DFT results

When Si₂CGe (space group Pmm2) is calculated with DFT (PBEsol), the electronic DOS in a window of about ±0.4 eV centered on the Fermi energy is 0.171 states/eV per atom.